Computed values

Task: estimate the DFT (r2SCAN) result for Ba2Sr3Ag4 (space group P21/c).
Answer: shortest Ag–Ag bond length 2.89 Å, minimum Sr–Ag interatomic distance 3.29 Å and minimum Ba–Ag interatomic distance 3.56 Å